gadolinium tantalate (GdTaO4) [P2/c], point defect Mo(Ta), 25% Mo doping
functional: HISS
remark: doubtful
computed widest band gap in the vicinity of the Fermi level: 2.931 eV